First-principles data

Ge2NiRuTi2 (space group Pmn21) was studied in PBEsol, where its DOS within ~0.4 eV of E_F equals 0.682 states/eV per atom.

The (101) surface plane of scheelite-type calcium tungstate (d_slab = 9.5 Å) was studied in WC, where its E_vac − E_CBM equals 1.94 eV.

The (010) surface plane of C6Ti5Zr (space group C2/m) (d_slab = 13.9 Å) was studied in HISS, where its WF equals 4.24 eV.

A neutral Ti-site vacancy (6-fold site) in Si2Ti3 (space group P4/mbm) (30-atom host supercell) was studied in r2SCAN, where its DOS within ~0.4 eV of E_F equals 0.761 states/eV per atom.

A neutral Bi-on-Sr antisite in Sr2LuBiO6 (space group C2/m) (30-atom cell, from the pure elements) was studied in HSE06 (remark: doubtful: it includes the strain energy of another functional's geometry), where its defect formation energy equals 5.21 eV.

The (11-20) surface plane of AlAsGaSb (space group R3m) (d_slab = 6.3 Å) was studied in PBEsol, where its valence band maximum below the vacuum level equals 4.98 eV.

Within PET-OMat-S (machine-learned potential), Se4SnTl2Zn (space group I-42m) (remark: without LO-TO splitting) is found to have a highest Γ-point phonon frequency of 235 1/cm.

Within PBEsol, the (010) surface plane of gadolinium scandate (space group P21/m) (d_slab = 7.7 Å) is found to have a valence band maximum below the vacuum level of 4.76 eV.

Neutral O at an interstitial site in As6GaIn6P (space group R3m) (42-atom host supercell) was studied in HSE06, where its calculated widest gap in the density of states around E_F equals 0.340 eV and its calculated electronic gap between occupied and empty levels equals 0.340 eV.

Within r2SCAN, AgAl6In5Ti4 (space group Fmmm) is found to have an average distance d_avg from In to the 12 nearest atoms of 2.938 Å.

When undoped SiC (2H, P63mc) is measured, the band gap is 3.2 eV. Zn substituting for Si in 2H-silicon carbide (space group P63mc) (1 out of 18) was studied in MN15-L, where its calculated widest gap in the density of states around E_F equals 2.236 eV and its calculated electronic gap between occupied and empty levels equals 0.000 eV.

Within HSE06, S substituting for Se (next to 1 Mg and 3 Sc) in MgYSc4Se8 (space group R3m) (1 in 16) is found to have a DOS within ~0.4 eV of E_F of 0.399 states/eV per atom.

W substituting for Mo in MoN4TiV2 (space group P3m1) (1 out of 4) was studied in mBEEF (remark: doubtful: it includes the strain energy of another functional's geometry), where its substitutional energy equals 0.20 eV.

Within MEAM (force field), the (10-11) surface of Co3Ni2 (space group R-3m) (8.5 Å film) is found to have a γ_surf of 2.04 J/m^2.

Cd substituting for In (site 3 of 3) in AlIn6PSb6 (space group P1) (1 out of 12) was studied in PBEsol, where its length of lattice vector a equals 6.345 Å, its cell length b equals 7.784 Å, its cell parameter along the c axis equals 10.04 Å, its ⟨d_NN⟩ (dopant site, 4-fold coordination) equals 2.770 Å and its relative variation of the volume per atom equals -0.807 %.

Within r2SCAN, Ga substituting for Co in FeCoAl2 (space group P4/mmm) (1 in 8) (remark: doubtful: it includes the strain energy of another functional's geometry) is found to have a substitutional energy of 1.35 eV.